Relaxed structures from a DFT study of the gas-phase ligand exchange Al(CH3)2Cl + SiCl(CH3)3 → Al(CH3)Cl2 + Si(CH3)4

They can include metastable forms and fragments. Learned potentials proposed many of the starting structures.

The reactants' complex (1 Al, 5 C, 2 Cl, 15 H and 1 Si atoms, singlet), relaxed in ωB97X-D3(BJ):
24
pbc="F F F"
Al 1.052 1.454 -1.262
C 1.533 0.063 -2.538
H 1.69 0.502 -3.539
H 0.754 -0.709 -2.645
H 2.473 -0.441 -2.255
C 2.288 2.819 -0.63
H 2.48 3.567 -1.419
H 3.264 2.392 -0.342
H 1.886 3.363 0.241
Cl -1.008 2.073 -1.362
C -2.077 0.352 1.744
H -2.199 1.192 1.046
H -3.06 -0.122 1.9
H -1.725 0.741 2.711
Si -0.892 -0.894 1.062
C -1.347 -1.556 -0.604
H -0.56 -2.217 -0.997
H -1.521 -0.741 -1.321
H -2.276 -2.143 -0.512
C -0.49 -2.24 2.277
H -1.396 -2.832 2.487
H -0.127 -1.824 3.229
H 0.278 -2.921 1.879
Cl 0.981 0.125 0.85
